When the reaction Cl* + AlMe2* → AlMe2Cl (ligand's removal by a reducing agent's fragment; following AlMe2Cl → AlMe2* + Cl*; the grafted Al is bonded to three Ir of the surface) on Ir(111) surface, no adsorbates or surface termination groups (surface cell area 1.02 nm²) is calculated with r²SCAN+rVV10, the R(Al-Cl) in the transition-state geometry, new bond is 3.02 Å, the length of the shortest of 3 scissile Al–Ir bonds in the TS geometry is 2.44 Å, the TS bond length r(Al–Ir), longest of 3 bonds broken in the reaction is 2.65 Å, the length of the shortest of 3 scissile Cl–Ir bonds in the TS geometry is 2.37 Å, the TS bond length r(Cl–Ir), longest of 3 bonds broken in the reaction is 3.92 Å and the R(C-Ir) in the transition-state geometry, bond broken is 2.18 Å.